| compound | case | theory | remark | smallest bond length between C of the adsorbate and Mo of the surface [Å] | maximum C-H bond length within the adsorbate [Å] |
|---|---|---|---|---|---|
| adsorbed CH3 on Mo(110) with preadsorbed CH2CHCHCH2 at 1.8 per nm² | 1.12 nm² of surface per periodic cell | rev-vdW-DF2 | the layer has a lower arrangement that the search missed | 2.29 | 1.13 |